In-Ga-O in the amorphous phase (In:Ga at. ratio 1:1), In atom (bonded to 5 O; 3.41 Å from the defect) at an O vacancy holding one H (charge -1; as H on metal; the missing O was bonded to 2 In and 1 Ga; nearest metals Ga at 1.9 Å, In at 2.3 Å, In at 2.5 Å, In at 3.6 Å and Ga at 3.7 Å); LAK on r2SCAN geometries (remark: such values missed their lab check, which had only other elements; a learned potential made the glass; it may ionize in a larger cell; metals trap two of the electrons, and in HSE06 such forms are almost never as stable as charge +1; the sign means little, as η is near 1); quadrupole coupling C_Q of ¹¹⁵In -102 MHz